Calculated properties

| Crystal | Space group | Case | Theory | Remark | Result |
|---|---|---|---|---|---|
| Y2SiSe | R-3m | - | OFR2 | doubtful: it includes the strain energy of another functional's geometry | energy of formation -1.44 eV/atom |
| NbRu5NiAl5 | I-4m2 | neutral Ru monovacancy (next to 6 Al, 2 Nb and 6 Ru), relative to the pure elements, supercell of 24 atoms | r2SCAN meta-GGA | - | defect formation energy 1.95 eV |